Simulation summary

[optB88-vdW//rev-vdW-DF2] CH3CH(CH3)OH* → CH3CH(CH3)O* + H* on Ir(111) precovered with 7.8 Cl/nm², 1.03 nm² cell (remark: the same calculation in rev-vdW-DF2 missed its lab check on clean surfaces' barriers; the barrier may be too high, as the path starts above the reactants' lowest state; the search may have missed a lower arrangement of the layer): transition-state energy relative to the gas-phase reactant = 0.70 eV, TS energy shift, covered minus clean surface, gas-referenced = 0.86 eV
[r²SCAN+rVV10] (111) facet of In2O3 in the bixbyite structure, hydroxylated to 3.4 bridging OH per nm², Cl atom (in Cl3Hf; bonded to Hf; accepting an H bond from O; one of 2 alike) of reacted HfCl4 (split into Cl3Hf (on In and O) and Cl (on In)), coverage 0.56 per nm² (remark: other products may be lower): d_Cl-Hf = 2.40 Å, length of the hydrogen bond accepted from oxygen, measured between H and the acceptor = 2.43 Å, height above the topmost non-hydrogen atom of the adsorbate-free surface = 2.0 Å
[DFT (PBEsol)] a 2-atom Co cluster on α-cristobalite SiO2(101) with 2.4 OSiMe3 and 2.4 OH per nm², unreacted with the surface (remark: the same calculation in r2SCAN+rVV10 missed its lab check; an atom lies within the surface; may include a change of the surface itself; rests on an intact structure that is metastable against reacting with the surface): ΔE(upright or heaped − flat-lying) = 0.02 eV
[r²SCAN+rVV10] fluorinated anatase TiO2(101) (10.3 F nm⁻²), top Ti atom (originally bonded to 4 O and 2 F) carrying 2 NMe2 (the surface has 2 F fewer), 1.16 nm² cell (remark: a state may be metastable): q_Bader(Ti) = 2.21 e, net Bader charge of all ligands = -0.66 e, outward relaxation of the Ti atom = 0.30 Å, shortest titanium–surface bond length = 1.94 Å, number of surface atoms still bonded to the Ti atom = 4
[hybrid DFT (HSE06)] interstitial H near the GeO2/Ge(001) interface, 0.3 Å into the amorphous GeO2 from interface 2, bonded to 1 O at charge +1, bonded to 1 O at charge -1 (remark: one site in one model; the H stays a proton, with its electrons on the stack's own atoms; this method missed its lab check): Fermi contact coupling of 73Ge at the atom carrying the most spin, charge state 0 = -430.9 MHz
[harmonic transition-state theory on RPBE//rev-vdW-DF2] the reaction MoH2(EtCp)2* → MoH2(cyclo[C(CH2CH2)CHCHCHCH])(EtCp)* + H* on Mo(110) precovered with 9.1 H per nm², 1.75 nm² cell (remark: an adsorbate's ring lies on the surface, and has nearly left its metal; may be too fast, as any rise to the separated fragments isn't counted): decadic logarithm of the forward rate coefficient in s⁻¹ at 200 °C = -0.3, decadic logarithm of the forward rate coefficient in s⁻¹ at 300 °C = 1.9, decadic logarithm of the forward rate coefficient in s⁻¹ at 400 °C = 3.3
[RPBE on r²SCAN geometries] IrSi [Pnma], solute Cr atoms, rich limits set by the pure elements or spontaneous vacancies, ignoring other compounds (remark: not checked against measurements): activation energy for interstitial diffusion at equilibrium under Ir-rich conditions, referenced to the most stable site = 2.56 eV, activation energy for interstitial diffusion at equilibrium under Si-rich conditions, referenced to the most stable site = 3.88 eV
[HSE06-D3//r²SCAN+rVV10] BCl3 on 1 ML Cl-capped Ge(111) (one Cl atop each top Ge), coverage 0.80 per nm², intact (remark: not checked against measurements): adsorption energy, negative when adsorption is favourable = -0.31 eV
[DFT (r2SCAN)] 4H-SiC [P63mc], B on C's site next to Mg on Si's site, 4H polytype, charge -1, on the C site with 4 Si at 1.89 Å and the Si site with 4 C at 1.89 to 1.90 Å: 2-atom average of the Si net atomic charge (Bader) at 4.0 Å from the defect center = 2.73 e
[DD-PBE0 on HSE06 geometries] wurtzite AlN, B–N complex (B_Al–N_i), charge 0, spin 1/2, about Cs symmetry, nucleus: Al with 5 N at 1.92 to 2.07 Å, 2.07 Å from the atom with the most spin: e²qQ/h of ²⁷Al = 2.24 MHz, local spin population from Voronoi analysis = -0.003 electrons
[DD-RSH-CAM] GaAl7N8 [Cm], interstitial Pd, an ordered alloy (remark: a lower state may be missing; a further charge may be stable; this method missed its lab check): lowest stable charge state q = -2 e
[BEEF-vdW on rescaled rev-vdW-DF2 geometries] layer of atomic F on the Ru/Si-terminated CsCl-type RuSi(110) surface, 9.6 F atoms/nm² (remark: the same calculation in rev-vdW-DF2 missed its lab check on pure metals; metastable, as a structure with another adatom moved lies lower): per-F average adsorption energy relative to gaseous HF minus one-half gaseous H2, negative if exothermic = -0.62 eV